| Compound | Symmetry | Functional | Remark | Result |
|---|---|---|---|---|
| PdGeTe | Pca21 | r²SCAN | - | DOS at the Fermi level 0.14 per eV per atom |
| La2Pd12Si7 | P-3 | r²SCAN | - | NN Pd–Si separation 2.42 Å; NN La–Si separation 3.15 Å |
| Sr3PbNiO6 | R-3c | r2SCAN+U | - | valence-band hole effective mass within the ab plane 7.2 m₀; hole mass parallel to the c-axis 7.9 m₀ |
| NASICON-type PbTi4(PO4)6 | - | r²SCAN | - | valence-band hole effective mass within the ab plane 14 m₀; hole mass parallel to the c-axis 8.8 m₀ |
| ScCoSn | Cmcm | r²SCAN | - | computed energy band gap 0.00 eV |
| Ag2CrBr6 | P-1 | r2SCAN+U+rVV10 | - | site-projected magnetic moment of Ag -0.16 μ_B; site-projected magnetic moment of Cr 2.92 μ_B |
| La12Ni5Al | Immm | r²SCAN | - | number of electrons in occupied 5d states per La atom 2.3; DOS-weighted average of E − EF over occupied La 5d states -1.51 eV; number of electrons in occupied 4f states per La atom 0.2; DOS-weighted average of E − EF over occupied La 4f states -1.37 eV; number of electrons in occupied 3d states per Ni atom 8.8; DOS-weighted average of E − EF over occupied Ni 3d states -2.16 eV |
| Li4SnP6O18 | P1 | r²SCAN | - | ⟨V_Bader⟩(Li) 3.5 Å^3; ⟨V_Bader⟩(Sn) 20.5 Å^3; ⟨V_Bader⟩(P) 2.9 Å^3; ⟨V_Bader⟩(O) 15.9 Å^3 |
| Ag2AuSb | I4/mmm | r²SCAN | - | Im ε_inter at ħω = 0.5 eV 70; Im ε_inter at ħω = 0.75 eV 53; Im ε_inter at ħω = 1 eV 36; Im ε_inter at ħω = 1.25 eV 28; Im ε_inter at ħω = 1.5 eV 22; Im ε_inter at ħω = 2 eV 14 |
| Ba2Pd6AuSb | C2/m | r²SCAN | - | volume-specific absorption cross-section σ_abs/V of a small sphere in H₂O (400–700 nm) 18 μm²/μm³; volume-specific absorption cross-section σ_abs/V of a small sphere in H₂O (700–1350 nm) 5.4 μm²/μm³ |
| KLi2SrH5 | P4/mmm | r²SCAN | - | E(VB) − E(VB−1) 1.32 eV |
| La2CuAsS5 | Cmc21 | r²SCAN | - | number of electrons in occupied 5d states per La atom 1.8; number of electrons in occupied 4f states per La atom 0.2; centre of gravity of the occupied La 4f states with respect to the top of the valence band -2.20 eV; number of electrons in occupied 3d states per Cu atom 9.7; centre of gravity of the occupied Cu 3d states with respect to the top of the valence band -2.45 eV; number of electrons in occupied 4s states per As atom 1.9 |
| Pd9ZnIn2 | P4/mmm | r²SCAN | - | smallest palladium–palladium separation d_min 2.72 Å; NN Pd–Zn separation 2.72 Å; NN Pd–In separation 2.82 Å |
| Ba8RhN2 | C2/m | r2SCAN+rVV10 | - | volume 49.0 Å^3/atom |
| HfTaFe | I4mm | r²SCAN | - | net magnetic moment μ 0.28 μB/atom |
| C15H10BrClO | P-1 | r2SCAN+rVV10 | - | number of electrons in occupied 2p states per C atom 2.8; centre of gravity of the occupied C 2p states with respect to the top of the valence band -4.76 eV; number of electrons in occupied 1s states per H atom 0.7; centre of gravity of the occupied H 1s states with respect to the top of the valence band -5.75 eV; number of electrons in occupied 2p states per O atom 4.6; centre of gravity of the occupied O 2p states with respect to the top of the valence band -2.96 eV |
| Hf4PdGa | I422 | r²SCAN | - | width of the hyperbolic frequency range 0.00 eV; mean interband ε″ (800–2500 nm) 55 |
| LaFeO2(O2) | P-1 | r2SCAN+U | - | ⟨V_Bader⟩(La) 18.2 Å^3; ⟨V_Bader⟩(Fe) 9.2 Å^3; ⟨V_Bader⟩(O) 12.6 Å^3 |
| FrRb2Ga9 | I-4m2 | r²SCAN | - | computed smallest direct gap 0.56 eV; computed electronic band gap Eg with SOC included 0.35 eV; computed Eg^dir (with SOC) 0.56 eV |
| SrAl2Se2S2 | Cccm | r2SCAN+rVV10 shifted to the HSE06 gap | - | refractive index extrapolated to infinite wavelength 2.18; optical permittivity ε_opt 4.73; n(589 nm) 2.25; zero-frequency electronic birefringence Δn(0) 0.111; birefringence at a wavelength of 589 nm 0.127; Abbe number Vd 23 |
| La2Mg3Cu9 | C222 | r²SCAN | - | volume 16.6 Å^3/atom |
| Ag2AuGa | P4/mmm | r²SCAN | - | volume 17.0 Å^3/atom |
| FePtAu2 | P4mm | r²SCAN | metallic, and in good metals electrons carry most of the heat | B/G ratio 4.41; longitudinal sound velocity 3.65 km s⁻¹; vt 1.52 km s⁻¹; average acoustic velocity 1.72 km s⁻¹; Debye characteristic temperature 205 K; minimum lattice contribution to the thermal conductivity 0.59 W/(m K) |
| Ti3AuAl2 | Cmmm | r²SCAN | - | mean Bader effective charge QB of Ti 0.98 e; mean Bader effective charge QB of Au -2.57 e; mean Bader effective charge QB of Al -0.19 e |
| BiTh2N2 | I4/mmm | r²SCAN | - | ⟨V_Bader⟩(Bi) 45.2 Å^3; ⟨V_Bader⟩(Th) 21.8 Å^3; ⟨V_Bader⟩(N) 14.2 Å^3 |
| ZrNbFe2 | Fm-3m | r²SCAN | - | L* 81; a* coordinate in CIELAB color space 0.00; b* (CIELAB color) 0.00; C*ab 0.00 |
| CaFeP2O7 | P-1 | r2SCAN+U | - | second-order elastic constant C45 6.3 GPa; second-order elastic constant C46 1.6 GPa; second-order elastic constant C56 2.9 GPa |
| K3Al2As3 | P21/m | r2SCAN+rVV10 | - | linear pressure coefficient of Eg 136 meV/GPa; computed band gap volume deformation potential -3.08 eV; computed change in the smallest direct energy gap per unit volumetric strain -3.08 eV; incompressibility K 22.7 GPa |
| Ti4SnC2P | P-6m2 | r²SCAN | - | number of electrons in occupied 3d states per Ti atom 2.8; DOS-weighted average of E − EF over occupied Ti 3d states -2.54 eV; number of electrons in occupied 5s states per Sn atom 1.5; DOS-weighted average of E − EF over occupied Sn 5s states -7.66 eV; number of electrons in occupied 5p states per Sn atom 2.9; number of electrons in occupied 2p states per C atom 3.4 |
| K3HgMn2Cl9 | P-3m1 | r2SCAN+U+rVV10 shifted to the HSE06 gap | - | absorption threshold for vertical transitions at α = 1 μm⁻¹ 2.99 eV; computed E_onset − Eg 0.17 eV; absorption threshold for vertical transitions at α = 10 μm⁻¹ 3.83 eV; α at 589 nm (direct transitions only) 0.00 per μm; photovoltaic efficiency limit of a 0.5 μm film from direct optical transitions 4.7 % |
| Ba4LuSbO8 | Cmmm | r2SCAN shifted to the HSE06 gap | - | na(589 nm) 1.94; b-axis refractive index at 589 nm 1.97; refractive index along the c axis at 589 nm 1.94 |
| Ti6C3P | P21/m | r²SCAN | - | number of electrons in occupied 3d states per Ti atom 2.9; DOS-weighted average of E − EF over occupied Ti 3d states -2.35 eV; number of electrons in occupied 2p states per C atom 3.4; DOS-weighted average of E − EF over occupied C 2p states -3.43 eV; number of electrons in occupied 3p states per P atom 3.8; DOS-weighted average of E − EF over occupied P 3p states -4.31 eV |